According to r²SCAN, CoSc7Cl12 in R-3 has an elastic constant C15 of -0.5 GPa.
At the r²SCAN level, V5Mo4Fe in P4/mmm shows an elastic constant C11 of 378 GPa, an elastic constant C12 of 130 GPa, an elastic constant C13 of 129 GPa, an elastic constant C33 of 373 GPa, an elastic constant C44 of 50.9 GPa and an elastic constant C66 of 63.0 GPa.